DFT results

Compound, Space group, Case, Functional, Remark, Result
hafnium(III) nitride, "Fm-3m, No. 225", "free-standing 1.69 nm thick (111) film, conduction along [10-1] at 300 K, 13 layers of atoms, each face ending in hafnium", DFT (r2SCAN), "not checked against measurements; magnetic here, unlike the bulk, perhaps spuriously; functionals differ widely on its moments", ballistic conductance per unit width 13.4 G₀/nm; area-normalized ballistic conductance 0.616 ×10¹⁵ S/m²; specific ballistic conductance (G/A) divided by its bulk value 0.533; (σ/τ)/(σ/τ)_bulk at equal constant τ 0.286; percentage of ballistic conductance carried by majority-spin electrons 45 %
tantalum disilicide, "P6222, No. 180", "free-standing 2.4 nm thick (0001) film, 11-layer slab at 300 K, current in the [10-10] direction", RPBE on rescaled r2SCAN geometries, not checked against measurements, ballistic conductance per unit width 12.3 G₀/nm; area-normalized ballistic conductance 0.393 ×10¹⁵ S/m²; specific ballistic conductance (G/A) divided by its bulk value 1.11; (σ/τ)/(σ/τ)_bulk at equal constant τ 0.780
diplatinum silicide, "I4/mmm, No. 139", "free-standing 3.08 nm thick (001) film, conduction along [110] at 300 K, 21 layers of atoms, each face ending in silicon", DFT (r2SCAN), not checked against measurements, ballistic conductance per unit width for a Fermi level shift of -0.2 eV 16.4 G₀/nm; ballistic conductance per unit width for a Fermi level shift of -0.1 eV 15.0 G₀/nm; ballistic conductance per unit width for a Fermi level shift of +0.1 eV 14.9 G₀/nm; ballistic conductance per unit width for a Fermi level shift of +0.2 eV 14.3 G₀/nm
molybdenum, "Im-3m, No. 229", "free-standing 1.18 nm thick (111) film, 13 atomic planes, ordered array of 5.8 F adatoms per nm² on the upper surface, at 300 K, current flow in the [1-21] direction", PBEsol on rescaled r2SCAN geometries, not checked against measurements, ballistic conductance per unit width 7.03 G₀/nm; area-normalized ballistic conductance 0.464 ×10¹⁵ S/m²; specific ballistic conductance (G/A) divided by its bulk value 0.363; (σ/τ)/(σ/τ)_bulk at equal constant τ 0.124; ballistic conductance normalized to the clean-film value in the same crystallographic direction 0.887